## gas-phase reaction Hf(N(CH3)2)4 + SiH3NHSiH3 → Hf(N(SiH3)2)(N(CH3)2)3 + HN(CH3)2, second reactant: a molecular model of an imide bridge; surface modeled: silicon nitride
ωB97X-D3(BJ) results
length of the newly formed Hf–N bond in the first product: 2.09 angstrom
Hf–N Mayer bond order in the first product (new bond): 0.88
q_Hf (Hirshfeld, product 1): 0.72 e
new H–N bond length in the second product: 1.01 angstrom
H–N Mayer bond order in the second product (new bond): 0.98

## gaseous Hf(NH2)2⁻, doublet, anion of: diamidohafnium
ωB97X-D3(BJ) results
remark: more diffuse functions might bind the anion more
distance from central Hf to ligand N: 2.073 angstrom
N–Hf–N angle: 137 °

## the fourth transition state in the aqueous cleavage of the Hf-N bond of Hf(OH)3-NH2 (a cluster model of the oxidised surface of a nitride of Hf) by H2O2 (keeping its O-O bond), 3 further explicit waters, etchant at 1 mol/L, a path on which the metal first binds the new group; at this point: Hf-N breaks
B3LYP-D4/C-PCM results
Hf–N distance to the leaving group: 3.161 angstrom
magnitude of the unstable-mode frequency: 136 cm-1

## third intermediate in the aqueous cleavage of the Hf-N bond of Hf(NH2)3-NHHf(NH2)3 (a cluster model of a nitrogen-rich nitride of Hf) by H3PO4, 3 further explicit waters, etchant at 1 mol/L, a path on which the metal first binds the new group; at this point: with the bond whole and a new group other than water on the metal
B3LYP-D4/C-PCM results
Hf–N distance to the leaving group: 2.273 angstrom